Within r2SCAN+rVV10, Y- and P-codoped o-Hf₀.₅Zr₀.₅O₂ (Pca2₁), Y at 3.12% and P at 3.12% of the cation sublattice (fully relaxed, single Hf₁₅Zr₁₅YPO₆₄ SQS) (remark: not checked against measurements) is found to have a lattice constant a of 5.266 Å, a lattice constant b of 5.047 Å and a lattice constant c of 5.083 Å.
A Ti atom (bonded to 4 Br, and to 4 Rh of the surface) of intact adsorbed TiBr4 on adsorbate-free Rh (111) facet (at a coverage of 1.01/nm²) was studied in r2SCAN on r2SCAN+rVV10 geometries (remark: partly dissociated, with a bond stretched by over 18%), where its Bader charge of Ti (ground state) equals 1.55 e, its Bader charge of Ti (with the core hole, counting its charge) equals 1.21 e and its adsorbate's gain of Bader electrons with the core hole (which overstates the charge transfer) equals 1.21.
A Si atom occupying a Zr lattice site paired with an O-site vacancy in m-ZrO₂ (charge state 0, at the O site coordinated by 3 Zr at 2.05–2.16 Å) was studied in r2SCAN, where its Bader charge of O (one atom 3.1 Å from the defect's centre) equals -1.39 e, its Bader charge of Zr (one atom 3.1 Å from the defect's centre) equals 2.61 e, its Bader charge of O (one atom 3.2 Å from the defect's centre) equals -1.31 e, its Bader charge of O (one atom 3.4 Å from the defect's centre) equals -1.31 e, its Bader charge of O (one atom 3.5 Å from the defect's centre) equals -1.30 e and its Bader charge of Zr (one atom 3.8 Å from the defect's centre) equals 2.66 e.
Within rev-vdW-DF2, SiH₂CH₃ adsorbed on the mixed nickel/silicon-terminated (111) face of NiSi already covered with 2.6 PF₃ species per square nanometer (lateral cell area: 1.16 nm²) (remark: this method missed its lab check on clean surfaces; the layer rearranges into a higher form than its reference, and a lower one may exist) is found to have a formation energy (against CH4(g), SiH4(g) and H2(g)) of -0.43 eV and a change in adsorption energy from the clean surface (positive if weaker) of 0.29 eV.
An O atom (neighbours Zn at 1.98 Å (which has 4 O), In at 2.03 Å (6 O), In at 2.06 Å (5 O)) in amorphous phase of In-Ga-Zn-O with 5:1:6 cation stoichiometry (sample 5, generated by quenching, no defect introduced, smeared by 1 eV, energy axis anchored to the peak position measured for ZnO) was studied in LAK with a full core hole on r2SCAN geometries (remark: such values missed their lab check; a learned potential made the glass), where its onset of the O K-edge absorption (where the cross-section reaches 0.25 Mb) equals 530.74 eV, its centroid of the O K-edge absorption (over 528 to 548 eV) equals 538.58 eV, its peak energy of the O K-edge absorption (1st of 4 peaks) equals 533.4 eV, its peak energy of the O K-edge absorption (2nd of 4 peaks) equals 536.5 eV, its peak energy of the O K-edge absorption (3rd of 4 peaks) equals 538.5 eV and its peak energy of the O K-edge absorption (4th of 4 peaks) equals 547.5 eV.
Sb-doped InGaZnO₄ (R3m, 25% of Zn sites substituted, 3.1×10²¹ cm⁻³) (crystal with Ga and Zn in different layers, neutral dopants repeated periodically, lattice constants of the undoped crystal (r2SCAN), site symmetry 1, SOC excluded) was studied in TASK on r2SCAN geometries (remark: not checked against measurements; the host is distorted throughout the cell; another form is close in energy, and other methods may prefer it; its carriers are neither clearly free nor bound), where its band velocity relative to the undoped band's (corrected for the array's band folding, conduction band, at the level that one electron per dopant would reach) equals 0.80, its spectral weight kept by the unfolded band (conduction band, at the level that one electron per dopant would reach) equals 69 %, its share of the band on Sb (conduction band, at the level that one electron per dopant would reach) equals 10 % and its share of the band on the replaced atom before doping (conduction band, at the level that one electron per dopant would reach) equals 1.9 %.
Within r2SCAN+rVV10, the removal of one surface atom as SiF2(g) on Si(111), with one OH on each top Si atom, after replacing 7.8 OH per nm² by F (1.15 nm² cell) (remark: not checked against measurements; an upper bound) is found to have a removal energy (at the easiest site found, with any ligands taken from the surface) of 5.18 eV.
a single P adatom on 1L-MoSe₂ was studied in transition-state theory on HSE06//r2SCAN+rVV10 with r2SCAN+rVV10's prefactor (remark: the same calculation in r2SCAN+rVV10 missed its lab check on barriers), where its rate per path of hopping in the easiest direction (25 °C) equals 13000 s⁻¹, its rate per path of hopping in the easiest direction (100 °C) equals 520000 s⁻¹, its rate per path of hopping in the easiest direction (250 °C) equals 3.5e+07 s⁻¹ and its rate per path of hopping in the easiest direction (400 °C) equals 3.6e+08 s⁻¹.
A vanadium atom occupying a Cd lattice site in zincblende CdS (Δμi = 0 for all elements, relative to the elemental phases) was studied in HSE06 (remark: a hybrid suits this metal reservoir poorly; not checked against measurements), where its formation energy with Fermi level in mid gap equals -1.36 eV, its most stable charge with Fermi level in mid gap equals 1 e, its formation energy with Fermi level at valence band top (charge +1) equals -2.41 eV and its formation energy with Fermi level at valence band top (charge 0) equals -0.64 eV.
Within r2SCAN-D4//ωB97X-D3(BJ), the gas-phase ligand-exchange reaction SnH₂Cl₂ + BH₃ → SnH₃Cl + BH₂Cl (remark: not checked against measurements) is found to have a reaction enthalpy at 298 K of -17.4 kJ/mol.
a single In adatom at a close-packed step of W(110) was studied in r2SCAN+rVV10 (remark: the slab's magnetism may be an artefact), where its distance to the nearest W atom (at the step's foot) equals 2.86 Å, its Bader charge (at the step's foot) equals 0.05 e and its magnitude of its Hirshfeld spin moment (at the step's foot) equals 0.01 μB.
the homogeneous gas-phase protolytic reaction between Si(CH₃)₂(OCH₃)₂ and CH₃OH producing Si(CH₃)(OCH₃)₃ and CH₄ was studied in ωB97M-V//ωB97X-D3(BJ), where its reaction enthalpy at 298 K equals -116.1 kJ/mol, its Gibbs energy of reaction at 100 °C and 1 bar equals -108.3 kJ/mol, its Gibbs energy of reaction at 200 °C and 1 bar equals -105.4 kJ/mol, its Gibbs energy of reaction at 300 °C and 1 bar equals -102.3 kJ/mol and its Gibbs energy of reaction at 400 °C and 1 bar equals -98.9 kJ/mol.
Within HSE06 (partly with r2SCAN force constants) + T-matrix, a Fe interstitial defect in diamond (C) (charge q = 0, 2S = 2) (remark: not checked against measurements; leaves out scattering by the defect's spin or reorientation; from a small supercell, whose images affect the defect strongly) is found to have a lowest resonant phonon-scattering frequency (sharp or broad, from the scattering phase shifts) of 5.9 THz.
Within r2SCAN+rVV10, a 4-atom Ni cluster on α-cristobalite SiO2(101) with 2.4 OSiMe3 and 2.4 OH per nm² (remark: this method missed its lab check; reactions weren't searched for, so a lower one may exist) is found to have an energy of a form that breaks surface bonds, relative to the lowest intact form of -1.78 eV.
Within HISS, O at an interstitial site in amorphous In-Ga-Zn oxide (In:Ga:Zn = 5:1:3 at. ratio) (site whose relaxed q = 0 state is a peroxy group, bonds in Å: first O to Zn 1.97 and In 2.35, second O to In 2.11 and 2.16) (remark: a learned potential made the glass; not checked against measurements, and a related check on crystals missed; one site in one model) is found to have a transition level below conduction band (0/-2) of 1.06 eV.
Within r2SCAN with HSE06 band edges, a N interstitial defect in InAl₃As₄ [P4̄3m] (ordered phase of the alloy, optimal growth conditions for incorporation, N chemical potential -2.01 eV relative to its elemental reference) (remark: a lower state may be missing; the defect may not keep this charge in a larger cell; not checked against measurements) is found to have a formation energy with Fermi level at valence band top (charge +2) of 4.22 eV.
interstitial H near the SiO₂/Si(001) interface (host a-SiO₂, depth from interface 1: 0.4 Å, bonded neighbors: 1 O at q = +1, 1 Si at q = -1) was studied in r2SCAN (remark: one site in one model; its rebonding leaves an atom further out short of a bond; the same calculation in HSE06 missed its lab check), where its effective correlation energy U (charge 0) equals 0.01 eV.
charge-compensated Er-doped tetragonal HfO₂ (P42/nmc) with Er on 6.25% of cation sites and vacancies on 1.56% of O sites (εxx = εyy = 0% referred to the polar phase's (001) plane, this phase's own lowest-energy orientation, one SQS realization, Hf₃₀Er₂O₆₃) was studied in LDA (remark: the same calculation in r2SCAN+rVV10 missed its lab check; the tetragonal cell is distorted, and is tetragonal only on average), where its energy relative to the polar Pca21 film equals 40.5 meV per formula unit.
AlI₃ adsorbate on Ni₂Al₃(101̄1), Al-terminated was studied in r2SCAN+rVV10//rev-vdW-DF2 (remark: the same calculation in rev-vdW-DF2 missed its lab check on binding energies; some starts fell apart, so it may be short-lived), where its harmonic free energy of adsorption at 10 Pa (200 °C) equals -1.67 eV, its harmonic free energy of adsorption at 10 Pa (300 °C) equals -1.40 eV and its harmonic free energy of adsorption at 10 Pa (400 °C) equals -1.14 eV.
Within r2SCAN, an O atom (neighbours Zn at 1.92 Å (which has 4 O), Zn at 1.98 Å (4 O), In at 2.12 Å (5 O), In at 2.53 Å (5 O); 2.38 Å from the defect) at an O vacancy with one H 4.1 Å away (charge -1; as H on metal; the missing O was bonded to 2 In and 2 Zn; the metals nearest to the vacant site are Zn at 1.6 Å, In at 1.8 Å, In at 2.5 Å, In at 3.1 Å and Zn at 3.3 Å) in In-Zn-O in the amorphous phase (In:Zn at. ratio 1:1) (remark: such values missed their lab check; a learned potential made the glass; metals trap two of the electrons, and in HSE06 such forms are almost never as stable as charge +1) is found to have a quadrupole coupling C_Q of ¹⁷O of 2.76 MHz and a field-gradient asymmetry η of 0.58.
Within r2SCAN+rVV10, the band of the bend of OH bonded to two Al (mixed with the bend of OH bonded to two Al and Hf; the highest in wavenumber of 3 such; one mode per cell) at the reacting site before the step O-H* + (O)2HfCl2* → (O)3HfCl* + HCl (earlier: HfCl4 binds at O-H and loses Cl as HCl, then the grafted group loses Cl as HCl to another O-H) on hydroxylated α-Al2O3(0001), with 15.3 bridging OH per nm² (1.4 nm² cell) (remark: such values missed their lab check in r2SCAN+rVV10) is found to have a harmonic wavenumber of 1054 cm-1 and a harmonic wavenumber with D in place of H of 792 cm-1.
an As vacancy with added S near the interface of Al2O3 on cation-terminated In0.5Ga0.5As(001) (2.0 Å into the In0.5Ga0.5As from interface 1, the upper cation-terminated (001) face of In0.5Ga0.5As against Al2O3) was studied in r2SCAN (remark: one site in one model; one charge is only metastable; the same calculation in HSE06 missed its lab check), where its transition level above valence band of In0.5Ga0.5As (+1/0) equals 1.15 eV, its transition level above valence band of In0.5Ga0.5As (+1/-1) equals 1.07 eV and its transition level above valence band of In0.5Ga0.5As (0/-1) equals 1.00 eV.
Within B3LYP-D4/C-PCM, the H₃PO₄-aided breaking of the Si-Si bond by H2O under aqueous conditions in silicon modeled as the cluster SiH₂(OH)-SiH₃ (direct mechanism with no adduct intermediate, 3 additional explicit waters, etchant concentration 1 mol/L) (remark: this method missed its lab check) is found to have a Gibbs energy rise at 25 °C (between the two points that set ωB97M-V's barrier) of 120.8 kJ/mol.
The recoil ejection of In from the surface of rearranged amorphous InGaZnO₄ with OH (In atom 2.19 Å below the topmost atom, with 6 In-O bonds to the surface, recoil along the outward surface normal, 1.16 nm² cell, 0 K) was studied in r2SCAN (remark: not checked against measurements; a learned potential made the glass), where its frozen-atom removal energy (to take neutral In far away with every atom frozen) equals 12.39 eV.